Simulation summary

* LaAsP4 in P21/m, no. 11: DFT-HSE06 computed least direct gap 1.45 eV
* CaGeSe2 in Pm, no. 6: DFT-HSE06 computed band gap 1.13 eV
* Mg2CdZnSe4 in I-42m, temperature: 300: DFT-HSE06 lattice thermal conductivity along c at 300 K by the Boltzmann equation in HSE06 6.79 W/(m K)
* CuCd2AlS4 in I-4, no. 82: DFT-r2SCAN lattice thermal conductivity in its best direction at 300 K by the Boltzmann equation in r2SCAN 5.64 W/(m K)
* CuGaSeS in I212121, no. 24: DFT-r2SCAN electronic permittivity by r2SCAN 8.29
* La4In2O in I4/mmm: DFT-PBEsol net magnetic moment 0.00 μB/atom
* Sr2CeO4 in Pbam: DFT-r2SCAN formation energy -3.33 eV/atom
* SrAs2S4 in P1, no. 1, (0 1 0) slab: r2SCAN+rVV10 surface energy 0.40 J/m2
* BeSiAsP in Cc, no. 9, (0 1 0) slab: DFT-r2SCAN ionization energy 5.61 eV
* L12 TaRh3: DFT-r2SCAN formation energy -0.65 eV/atom
* B2 AgCd: DFT-r2SCAN density 9.78 g/cm³, energy above competing phases -3 meV/atom, cohesive energy 2.03 eV/atom, states at Fermi level 0.25 per eV per atom
* Ti3NbAl2 in P-3m1, no. 164: DFT-r2SCAN volume 16.6 Å³/atom